Crystal; Space group; Case; Theory; Result; lab value
LaPdPb; P63mc; -; DFT-PBEsol; "theoretical density 10.24 g/cm^3; average nearest-neighbor distance 2.964 Å; lattice constant a 4.834 Å; c-axis length 7.250 Å; average distance from the Pd site to its 7 nearest neighbors 3.092 Å"; -
Ta4Zr2C3; P3m1; -; DFT-r2SCAN; "theoretical density 11.77 g/cm^3; average nearest-neighbor distance 2.218 Å; lattice constant a 3.166 Å; c-axis length 15.31 Å; average distance from the Zr site to its 3 nearest neighbors 2.304 Å"; -
Heusler TiCu2Al; -; biaxial ε∥ = -1%, (110) plane; DFT-r2SCAN; "theoretical density 6.356 g/cm^3; average nearest-neighbor distance 2.562 Å; shortest Cu nearest-neighbour distance 2.560 Å; distance from Cu to its farthest first-shell neighbor 2.596 Å; εzz (z normal to the (110) plane) 0.661 %"; -
CsRb2NbSe3Te; Cm; -; DFT-r2SCAN; "theoretical density 3.938 g/cm^3; average nearest-neighbor distance 2.833 Å; lattice constant a 9.063 Å; lattice constant b 10.84 Å; c-axis length 7.728 Å; conventional unit cell angle β 122.3 deg"; -
VRh2Ir; P4/mmm; -; DFT-r2SCAN; "theoretical density 13.75 g/cm^3; average nearest-neighbor distance 2.665 Å; lattice constant a 3.769 Å; c-axis length 3.817 Å; average distance from the Ir site to its 12 nearest neighbors 2.677 Å"; -
Mg2Sc2Cd3Zn; P-4m2; -; DFT-r2SCAN; "theoretical density 5.597 g/cm^3; average nearest-neighbor distance 2.943 Å; lattice constant a 4.830 Å; c-axis length 6.883 Å; average distance from the Cd site to its 8 nearest neighbors 2.977 Å"; -
Ag2Rh5; I4/mmm; -; DFT-r2SCAN; "theoretical density 11.80 g/cm^3; average nearest-neighbor distance 2.671 Å; lattice constant a 2.720 Å; c-axis length 27.78 Å; average distance from the Rh site to its 12 nearest neighbors 2.714 Å"; -
CaZnC2N4; R-3m; (1,1) superlattice; DFT-r2SCAN; "theoretical density 3.084 g/cm^3; average nearest-neighbor distance 1.502 Å; lattice constant a 3.453 Å; c-axis length 29.03 Å; average nearest-neighbor distance around Ca (CN = 6) 2.394 Å; average nearest-neighbor distance around Zn (CN = 6) 2.254 Å"; -
Pt3Al; Pm-3m; biaxial ε∥ = +1.6%, (110) plane; DFT-r2SCAN; "theoretical density 16.95 g/cm^3; average nearest-neighbor distance 2.716 Å; shortest Al nearest-neighbour distance 2.716 Å; distance from Al to its farthest first-shell neighbor 2.794 Å; εzz (z normal to the (110) plane) -1.232 %"; unstrained Pt3Al (phase not stated): density = 17.453 g/cm³ (X-ray)
BiP3S6; P21/m; -; r2SCAN+D3(BJ); "theoretical density 3.748 g/cm^3; average nearest-neighbor distance 2.252 Å; lattice constant a 11.55 Å; lattice constant b 3.524 Å; c-axis length 11.62 Å; conventional unit cell angle β 112.2 deg"; -
KCu2SbSe4; I-42m; -; DFT-PBEsol; "theoretical density 4.840 g/cm^3; average nearest-neighbor distance 2.540 Å; lattice constant a 6.411 Å; c-axis length 10.08 Å; average distance from the Cu site to its 4 nearest neighbors 2.451 Å"; -
ScGaO3; C2/m; -; DFT-r2SCAN; "theoretical density 4.434 g/cm^3; lattice constant a 11.49 Å; lattice constant b 3.176 Å; conventional unit cell angle β 104.3 deg"; -
Bi4Se3; R-3m; -; r2SCAN+D3(BJ); "theoretical density 8.256 g/cm^3; average nearest-neighbor distance 2.940 Å; lattice constant a 4.260 Å; mean radius of the first coordination shell around the bismuth site 2.989 Å"; -
Ru2NiAl3; Cmmm; -; DFT-r2SCAN; "theoretical density 7.399 g/cm^3; average nearest-neighbor distance 2.523 Å; lattice constant a 4.106 Å; lattice constant b 12.36 Å; c-axis length 3.023 Å; average distance from the Ni site to its 14 nearest neighbors 2.711 Å"; -
Mg2Sc6Fe3Co; I4mm; -; DFT-r2SCAN; "theoretical density 4.232 g/cm^3; average nearest-neighbor distance 2.731 Å; lattice constant a 4.441 Å; c-axis length 21.68 Å; average nearest-neighbor distance around Co (CN = 8) 2.694 Å; average nearest-neighbor distance around Fe (CN = 8) 2.683 Å"; -
Sr2SnSiO6; P21; -; DFT-r2SCAN; "theoretical density 4.514 g/cm^3; average nearest-neighbor distance 1.896 Å; lattice constant a 4.175 Å; lattice constant b 12.97 Å; c-axis length 5.680 Å; conventional unit cell angle β 90.46 deg"; -
NbV3Au4; I4/mmm; -; DFT-r2SCAN; "theoretical density 13.09 g/cm^3; average nearest-neighbor distance 2.843 Å; lattice constant a 5.685 Å; c-axis length 8.112 Å; average nearest-neighbor distance around Nb (CN = 12) 2.851 Å; average nearest-neighbor distance around V (CN = 12) 2.851 Å"; -
Na3Ba2CaP2Sb; Amm2; -; DFT-r2SCAN; "theoretical density 3.675 g/cm^3; average nearest-neighbor distance 3.077 Å; lattice constant a 4.692 Å; lattice constant b 13.61 Å; c-axis length 8.031 Å; average nearest-neighbor distance around Ba (CN = 15) 3.702 Å"; -
ZrScPd4Zn6; I4mm; -; DFT-r2SCAN; "theoretical density 8.522 g/cm^3; average nearest-neighbor distance 2.688 Å; lattice constant a 4.600 Å; c-axis length 17.57 Å; average nearest-neighbor distance around Sc (CN = 14) 2.987 Å; average nearest-neighbor distance around Zr (CN = 14) 2.988 Å"; -
EuRhSi; P4/nmm; -; DFT-PBEsol; "theoretical density 7.974 g/cm^3; average nearest-neighbor distance 2.630 Å; lattice constant a 4.057 Å; c-axis length 7.160 Å; average distance from the Eu site to its 14 nearest neighbors 3.349 Å"; -
BaLiSi; P63/mmc; -; DFT-r2SCAN; "theoretical density 3.278 g/cm^3; average nearest-neighbor distance 2.990 Å; lattice constant a 4.696 Å; c-axis length 9.145 Å; average distance from the Li site to its 3 nearest neighbors 2.711 Å"; -
Hg4STeSe2; Cm; -; DFT-r2SCAN; "theoretical density 7.742 g/cm^3; average nearest-neighbor distance 2.636 Å; lattice constant a 16.26 Å; lattice constant b 4.401 Å; c-axis length 7.563 Å; conventional unit cell angle β 117.4 deg"; -
Ta4SiC2As; P-6m2; -; DFT-r2SCAN; "theoretical density 12.64 g/cm^3; average nearest-neighbor distance 2.323 Å; lattice constant a 3.289 Å; c-axis length 11.93 Å; average distance from the Ta site to its 3 nearest neighbors 2.218 Å"; -
ZrAl2Ga; I4/mmm; -; DFT-r2SCAN; "theoretical density 5.116 g/cm^3; average nearest-neighbor distance 2.765 Å; lattice constant a 3.910 Å; c-axis length 9.124 Å; average distance from the Ga site to its 12 nearest neighbors 2.924 Å"; -